compound; space group; case; method; result
rhombohedral indium aluminum telluride (InAlTe3); No. 160; substitutional Ga impurity at the Al site (GaAl), 1 in every 7 substituted; rVV10; average DOS within approximately ±0.4 eV of the Fermi level 0.200 states/eV per atom
monoclinic intermetallic Mg2GaAl2 (001) surface; No. 10; 6.9 Å thin film; MS-B86bl; calculated band gap 0.00 eV
tetragonal gold tin antimonide (AuSnSb2); No. 122; substitutional In impurity at the Sn site (InSn), 1 in every 8 substituted; HSE; average DOS within approximately ±0.4 eV of the Fermi level 0.405 states/eV per atom
hexagonal tantalum vanadium silicide (TaVSi); No. 189; -; r²SCAN; volume 14.7 Å^3/atom